Calculated properties

formula  case  functional  remark  C_Q(⁶⁷Zn) [MHz]  η  site spin magnetisation (Voronoi-cell integration) [electrons]  PAW-sphere s spin population of the atom [electrons]  spin-up minus spin-down p occupation in the atom's PAW sphere [electrons]
wurtzite ZnO  Cu replacing Zn paired with an O monovacancy, charge 0, spin 1/2, about Cs symmetry, nucleus: Zn with 3 O at 2.01 Å, 3.03 Å from the atom with the most spin, mean of 2 alike  HSE06  this charge is never the stable one  3.32  0.77  -0.003  -0.001  -0.001